With WC, we obtain for LiK5SbAs (R3m) an energy of mixing from K5LiSb2 and K5LiAs2 in the R-3m structure of 3.323 meV/atom.